DFT results

At the r²SCAN+rVV10 level, polar orthorhombic (Pca21) ZrO2 with Tb on 12.5% of the cation sites and compensating vacancies on 3.12% of the O sites (stress-free, one quasi-random Zr28Tb4O62 cell) (remark: a more distorted form of the stress-free polar phase is lower) shows an effective coordination number of Tb of 6.9, a mean bond length of Tb of 2.318 Å, an effective coordination number of Zr of 6.5, a mean bond length of Zr of 2.137 Å, an effective coordination number of O of 3.3 and a mean bond length of O of 2.150 Å.